## vanadium phosphide (space group No. 109), (110) surface plane, d_slab = 13.3 Å
LDA results
remark: doubtful: it includes the strain energy of another functional's geometry
surface energy γ: 2.7 J m-2

## Hg3MgSeTe3 (space group No. 160), (11-20) surface plane, d_slab = 6.8 Å
WC results
remark: doubtful: it includes the strain energy of another functional's geometry
surface energy γ: 0.3 J m-2

## Ga2AuBa (space group No. 63), (001) surface plane, d_slab = 7.2 Å
r²SCAN results
surface energy γ: 0.7 J m-2

## L1₂-ordered AgPt3, (311) surface plane, d_slab = 3.6 Å
SOGGA results
remark: doubtful: it includes the strain energy of another functional's geometry
surface energy γ: 2.1 J m-2